Calculated properties

Crystal	Space group	System	Method	Surface energy σ [J/m^2]
Sr2CrOsO6	R-3	(01-12) surface	r2SCAN+U	1.63
trigonal HgGaAsTe (10-10) surface	P3m1, #156	-	r2SCAN meta-GGA	0.21
NbVAsP	P21/m	(011) surface	r2SCAN meta-GGA	1.46
β-niobium hemicarbide (10-10) surface	-	-	r2SCAN meta-GGA	3.10
tetragonal MnGaN2 (111) surface	I-42d, #122	-	r2SCAN meta-GGA	1.51
trigonal pentanickel tetraphosphide (10-11) surface	P3m1, #156	without spin polarization	r2SCAN meta-GGA	0.84
cyclododecasulfur (elemental sulfur)	-	(010) slab	r2SCAN+D4	0.12
orthorhombic Hf3Zn11 (012) surface	Immm, #71	-	r2SCAN meta-GGA	1.54